Within PBEsol, the neutral Mo_S defect (next to 1 Re and 2 Ta) in a sheet of TaMoReS6 (tantalum molybdenum rhenium sulfide) (27-atom cell) (remark: doubtful) is found to have an ionization potential (IP) of 4.81 eV.

Within BEEF-vdW, a (010)-oriented surface of BaCu2Te2 (barium copper telluride) in Pnma (8.8 Å film) is found to have an ionization potential (IP) of 4.10 eV.

Within PBEsol, a (11-20)-oriented surface of PdZnF6 (palladium zinc fluoride) in R-3 (12.5 Å film) is found to have an ionization potential (IP) of 8.50 eV.

Within LDA, ScCuSSe (100) in C2/m (12.4 Å film) is found to have an ionization potential (IP) of 4.99 eV.

Within HLE16, a (100) film of Rb2NiH4 (about 9 Å thick (on the ordered crystal's own axes), with Cl for the outermost H) is found to have an ionization potential (IP) of 6.93 eV.

Within PBEsol, ordered In0.75Ga0.25P (100) in I-42m (8.7 Å film) is found to have an ionization potential (IP) of 5.30 eV.

Within LDA, a sheet of GeTe (remark: doubtful) is found to have an ionization potential (IP) of 5.64 eV.

A (11-20)-oriented surface of CaCu2S2 (calcium copper sulfide) in P-3m1 (15.4 Å film) was studied in LDA, where its ionization potential (IP) equals 4.30 eV.